Calculated properties

Formula; Symmetry; Functional; Remark; Result
LiTi3S6; P-3m1; RPBE; doubtful: it includes the strain energy of another functional's geometry; enthalpy of formation -1.2 eV per atom
AlAsBN; R3m; PET-OMAD-S (machine-learned potential); -; volume 12 Å³ per atom